{"compound": "CaZn4Ge3", "space_group": "P4/mmm, no. 123", "method": "r²SCAN", "Ca 3d projected DOS at the Fermi level (states/eV per Ca atom)": 0.13, "Zn 3d projected DOS at the Fermi level (states/eV per Zn atom)": 0.009, "Ge 4s projected DOS at the Fermi level (states/eV per Ge atom)": 0.018, "Ge 4p projected DOS at the Fermi level (states/eV per Ge atom)": 0.23}
{"compound": "TiOsP", "space_group": "P-62m, no. 189", "method": "r²SCAN", "Ti 3d projected DOS at the Fermi level (states/eV per Ti atom)": 1.37, "Os 5d projected DOS at the Fermi level (states/eV per Os atom)": 0.68, "P 3p projected DOS at the Fermi level (states/eV per P atom)": 0.17}
{"compound": "La3IrNSe", "space_group": "P2_1/m, no. 11", "method": "r2SCAN+rVV10", "La 5d projected DOS at the Fermi level (states/eV per La atom)": 0.59, "La 4f projected DOS at the Fermi level (states/eV per La atom)": 0.041, "Ir 5d projected DOS at the Fermi level (states/eV per Ir atom)": 0.10, "N 2p projected DOS at the Fermi level (states/eV per N atom)": 0.090, "Se 4p projected DOS at the Fermi level (states/eV per Se atom)": 0.092}
{"compound": "YMn4Ga8", "space_group": "I4/mmm", "method": "r²SCAN", "Y 4d projected DOS at the Fermi level (states/eV per Y atom)": 0.49, "Mn 3d projected DOS at the Fermi level (states/eV per Mn atom)": 0.74, "Ga 4s projected DOS at the Fermi level (states/eV per Ga atom)": 0.051, "Ga 4p projected DOS at the Fermi level (states/eV per Ga atom)": 0.20}
{"compound": "Ca13Ga14", "space_group": "C2/m, no. 12", "method": "r²SCAN", "Ca 3d projected DOS at the Fermi level (states/eV per Ca atom)": 0.33, "Ga 4s projected DOS at the Fermi level (states/eV per Ga atom)": 0.020, "Ga 4p projected DOS at the Fermi level (states/eV per Ga atom)": 0.40}
{"compound": "PdPtCu4", "space_group": "Cmcm, no. 63", "method": "r²SCAN", "Pd 4d projected DOS at the Fermi level (states/eV per Pd atom)": 0.24, "Pt 5d projected DOS at the Fermi level (states/eV per Pt atom)": 0.30, "Cu 3d projected DOS at the Fermi level (states/eV per Cu atom)": 0.13}
{"compound": "HoCu4Ag", "space_group": "F-43m, no. 216", "method": "r²SCAN", "Ho 5d projected DOS at the Fermi level (states/eV per Ho atom)": 1.09, "Cu 3d projected DOS at the Fermi level (states/eV per Cu atom)": 0.18, "Ag 4d projected DOS at the Fermi level (states/eV per Ag atom)": 0.026}
{"compound": "LaAu8Zn4", "space_group": "I4/mmm, no. 139", "method": "r²SCAN", "La 5d projected DOS at the Fermi level (states/eV per La atom)": 0.79, "La 4f projected DOS at the Fermi level (states/eV per La atom)": 0.089, "Au 5d projected DOS at the Fermi level (states/eV per Au atom)": 0.071, "Zn 3d projected DOS at the Fermi level (states/eV per Zn atom)": 0.007}
{"compound": "Sr2Ni5Sn4", "space_group": "C2/m, no. 12", "method": "r²SCAN", "Sr 4d projected DOS at the Fermi level (states/eV per Sr atom)": 0.32, "Ni 3d projected DOS at the Fermi level (states/eV per Ni atom)": 0.52, "Sn 5s projected DOS at the Fermi level (states/eV per Sn atom)": 0.039, "Sn 5p projected DOS at the Fermi level (states/eV per Sn atom)": 0.34}
{"compound": "SrCu2Zn", "space_group": "Pmmn, no. 59", "method": "r²SCAN", "Sr 4d projected DOS at the Fermi level (states/eV per Sr atom)": 0.66, "Cu 3d projected DOS at the Fermi level (states/eV per Cu atom)": 0.090, "Zn 3d projected DOS at the Fermi level (states/eV per Zn atom)": 0.010}
{"compound": "Hf6VRh5", "space_group": "Pmmn, no. 59", "method": "r²SCAN", "Hf 5d projected DOS at the Fermi level (states/eV per Hf atom)": 0.47, "V 3d projected DOS at the Fermi level (states/eV per V atom)": 0.42, "Rh 4d projected DOS at the Fermi level (states/eV per Rh atom)": 0.30}
{"compound": "CuTa2Se6", "space_group": "C2/m", "method": "r2SCAN+rVV10", "Cu 3d projected DOS at the Fermi level (states/eV per Cu atom)": 0.51, "Ta 5d projected DOS at the Fermi level (states/eV per Ta atom)": 0.48, "Se 4p projected DOS at the Fermi level (states/eV per Se atom)": 0.39}
{"compound": "La10Al4Ge11", "space_group": "C2/m, no. 12", "method": "r²SCAN", "La 5d projected DOS at the Fermi level (states/eV per La atom)": 0.58, "La 4f projected DOS at the Fermi level (states/eV per La atom)": 0.056, "Al 3p projected DOS at the Fermi level (states/eV per Al atom)": 0.14, "Ge 4s projected DOS at the Fermi level (states/eV per Ge atom)": 0.026, "Ge 4p projected DOS at the Fermi level (states/eV per Ge atom)": 0.23}
{"compound": "Pt12Ga3Si", "space_group": "P4/mmm, no. 123", "method": "r²SCAN", "Pt 5d projected DOS at the Fermi level (states/eV per Pt atom)": 0.69, "Ga 4s projected DOS at the Fermi level (states/eV per Ga atom)": 0.008, "Ga 4p projected DOS at the Fermi level (states/eV per Ga atom)": 0.012, "Si 3p projected DOS at the Fermi level (states/eV per Si atom)": 0.014}
{"compound": "RuO2F2", "space_group": "P41212", "method": "r²SCAN", "Ru 4d projected DOS at the Fermi level (states/eV per Ru atom)": 0.82, "O 2p projected DOS at the Fermi level (states/eV per O atom)": 0.26, "F 2p projected DOS at the Fermi level (states/eV per F atom)": 0.19}
{"compound": "Y4RuAu", "space_group": "C2/c", "method": "r²SCAN", "Y 4d projected DOS at the Fermi level (states/eV per Y atom)": 0.97, "Ru 4d projected DOS at the Fermi level (states/eV per Ru atom)": 0.29, "Au 5d projected DOS at the Fermi level (states/eV per Au atom)": 0.083}
{"compound": "UPdSb2", "space_group": "P4/nmm, no. 129", "method": "r²SCAN", "U 6d projected DOS at the Fermi level (states/eV per U atom)": 0.38, "U 5f projected DOS at the Fermi level (states/eV per U atom)": 0.93, "Pd 4d projected DOS at the Fermi level (states/eV per Pd atom)": 0.27, "Sb 5s projected DOS at the Fermi level (states/eV per Sb atom)": 0.021, "Sb 5p projected DOS at the Fermi level (states/eV per Sb atom)": 0.29}
{"compound": "Sc4Ta2Ga3C3", "space_group": "C2/c", "method": "r²SCAN", "Sc 3d projected DOS at the Fermi level (states/eV per Sc atom)": 0.48, "Ta 5d projected DOS at the Fermi level (states/eV per Ta atom)": 0.56, "Ga 4s projected DOS at the Fermi level (states/eV per Ga atom)": 0.034, "Ga 4p projected DOS at the Fermi level (states/eV per Ga atom)": 0.21, "C 2p projected DOS at the Fermi level (states/eV per C atom)": 0.093}
{"compound": "La4TeSeS2", "space_group": "P2/m, no. 10", "method": "r2SCAN+rVV10", "La 5d projected DOS at the Fermi level (states/eV per La atom)": 0.54, "La 4f projected DOS at the Fermi level (states/eV per La atom)": 0.12, "Te 5s projected DOS at the Fermi level (states/eV per Te atom)": 0.002, "Te 5p projected DOS at the Fermi level (states/eV per Te atom)": 0.054, "Se 4p projected DOS at the Fermi level (states/eV per Se atom)": 0.044, "S 3p projected DOS at the Fermi level (states/eV per S atom)": 0.031}
{"compound": "NaCl3", "space_group": "Pm-3n", "method": "r²SCAN", "Cl 3p projected DOS at the Fermi level (states/eV per Cl atom)": 0.47}
{"compound": "YSc5In6", "space_group": "Immm, no. 71", "method": "r²SCAN", "Y 4d projected DOS at the Fermi level (states/eV per Y atom)": 0.73, "Sc 3d projected DOS at the Fermi level (states/eV per Sc atom)": 0.85, "In 5s projected DOS at the Fermi level (states/eV per In atom)": 0.020, "In 5p projected DOS at the Fermi level (states/eV per In atom)": 0.20}
{"compound": "HfNiAu", "space_group": "Cmcm", "method": "r²SCAN", "Hf 5d projected DOS at the Fermi level (states/eV per Hf atom)": 0.40, "Ni 3d projected DOS at the Fermi level (states/eV per Ni atom)": 0.22, "Au 5d projected DOS at the Fermi level (states/eV per Au atom)": 0.038}
{"compound": "GdYRh2Ga", "space_group": "Imm2", "method": "r²SCAN", "Gd 5d projected DOS at the Fermi level (states/eV per Gd atom)": 0.47, "Gd 4f projected DOS at the Fermi level (states/eV per Gd atom)": 0.029, "Y 4d projected DOS at the Fermi level (states/eV per Y atom)": 0.48, "Rh 4d projected DOS at the Fermi level (states/eV per Rh atom)": 0.31, "Ga 4s projected DOS at the Fermi level (states/eV per Ga atom)": 0.040, "Ga 4p projected DOS at the Fermi level (states/eV per Ga atom)": 0.49}
{"compound": "Hf3Se2", "space_group": "I4/mmm, no. 139", "method": "r2SCAN+rVV10", "Hf 5d projected DOS at the Fermi level (states/eV per Hf atom)": 0.43, "Se 4p projected DOS at the Fermi level (states/eV per Se atom)": 0.053}